Computed values

- HfTi₂N₃ (101̄0) (P3̄m1), 10.7-Å-thick slab: PBEsol (remark: doubtful: it includes the strain energy of another functional's geometry) surface energy 2.80 J/m²
- Mg₂ZnSi₂ (001) (P2/c), 10.0-Å-thick slab: PBEsol mean distance to the nearest neighbour 2.565 Å, distance between the film's outermost nuclei 9.058 Å, shortest distance between two atoms 2.394 Å